Calculations on As replacing Bi in NaMnBi (P4/nmm) (on 1 of 8 sublattice sites) with DFT-r2SCAN yield a substitution energy of -0.8 eV.
Calculations on MgSn₄Se₅ (C2/m) with optB88-vdW yield a computed band gap of 0.2 eV.
With r2SCAN+D3(BJ), we obtain for neutral interstitial Y in Be₂Y₂SiO₇ (P4̄2₁m) (48-atom simulation cell, with respect to the elemental phases) a defect formation energy of 7.9 eV.
Calculations on Bi replacing Sb (site 3 of 4) in La₄Ni₃Sb₈ (P4̄m2) (with 12.5% bismuth) with PBEsol+DMFT yield a largest lasting moment of a d shell in the paramagnet of 0.079 μB and a largest instantaneous moment of a d shell of 0.979 μB.
With DFT-PBEsol, we obtain for a neutral Mo vacancy in Hf2Mo3Si (P63/mmc) (36-atom cell, from the pure elements) a defect formation energy of 2.8 eV.
With DFT (LDA), we obtain for KCrSeTe (R3m) a computed widest gap near the Fermi level of 0.393 eV and a computed gap between filled and empty levels of 0.393 eV.
Calculations on a Ge substitutional (6-fold site) in alpha-boron (on 1 of 48 sublattice sites) with r2SCAN+rVV10 yield a computed widest gap near the Fermi level of 1.104 eV and a computed gap between filled and empty levels of 0.000 eV. When undoped B (phase not stated) is measured, the band gap is 1.55 eV (298 K).
Calculations on the Ta₄VMn₅ (101) surface (P4/mmm) (11.7-Å-thick slab) with DFT-HSE06 yield a density of states within about 0.2 eV of the Fermi level of 0.281 states/eV per atom.
Calculations on ScAuAl (P6̄2c) with vdW-DF3-opt2 yield a density of states within about 0.4 eV of the Fermi level of 0.458 states/eV per atom.
Calculations on the (10-10) surface of Li2BaMg2Si2 (R-3m) (5.2 Å film) with DFT-r2SCAN yield a work function of 2.7 eV.
Calculations on neutral antisite Cu on the Ni sublattice in YNiCuSi₂ (I4̄m2) (25 atoms per supercell) with DFT-PBEsol yield a density of states within about 0.4 eV of the Fermi level of 0.363 states/eV per atom.
Calculations on CsVS₂O₈ (P3̄) with DFT-r2SCAN yield a lattice constant a of 4.898 Å and a lattice constant c of 8.831 Å.